Task: estimate the PBE result for the (11-20) surface of VNiF in R3m (5.2 Å film).
Answer: mean distance to the closest neighbouring atom 2.093 Å, film thickness (nucleus to nucleus) 4.382 Å and minimum distance between any two atoms 1.964 Å

Task: estimate the MACE-MPA-0 (machine-learned potential) result for BaSrTiNbO6 in Pmmm.
Answer: aggregate shear-wave velocity VS 3.889 km/s and Debye temperature derived from elastic moduli 543.0 K

Q: What does PBEsol give for the (001) TiHfSi4 surface in P2/c (6.0 Å thick)?
A: The surface energy is 2.0 J/m^2.

Task: estimate the AM05 result for a neutral Zr vacancy in ZrTi3N4 in Pm-3m (32-atom cell).
Answer: near-Fermi-level density of states (DOS, window half-width ≈ 0.4 eV) 0.397 states/eV per atom